Within r²SCAN+rVV10, originally adsorbate-free Si(100) with buckled dimer rows in p(2×2) order, with 0.8 HCl nm⁻² added by adsorption (lateral cell area of 1.18 nm²) is found to have a number of back bonds broken in the simulation cell of 0.0. Within r²SCAN+rVV10//rev-vdW-DF2, the reaction CH3NC(CH3)O* → CH3C(O)NCH2* + H* on Ru(10-15) (remark: not checked against measurements) is found to have a ΔrE for separately adsorbed species of -0.06 eV.